TiFe<sub>3</sub>Si<sub>2</sub> (P-3m1, trigonal); DFT-r2SCAN; shear modulus μ 171 GPa; modulus of elasticity 419 GPa
Cu<sub>3</sub>SiO<sub>4</sub> (I-42m, tetragonal); r²SCAN+U; magnetic moment per atom 0.00 μB/atom
HfB (R-3m, rhombohedral); DFT-r2SCAN; atomic volume 13.2 A^3/atom
Nb4C3Cl2 (P-3m1); r²SCAN+D4; formation energy per atom -0.97 eV/atom